First-principles data

* monoclinic C$_6$H$_{12}$ (space group P2$_1$/c, #14), at 1 GPa: HSE06+D3 calculated smallest direct gap 8.443 eV
* Y3Au2Mg3 (space group P-62m): PET-OMat-S (machine-learned potential) lowest optical phonon at the zone centre (negative if imaginary) 48.81 cm⁻¹
* La4IrO7 (space group C2/m), -1.5% uniaxial strain along [010]: PBEsol volume 15.0 Å³ per atom
* tetragonal silicon(IV) sulfide, +3.6% shear strain between [110] and [001]: PBEsol energy relative to the unstrained cell 2.829 meV/atom, shear stress 1.162 GPa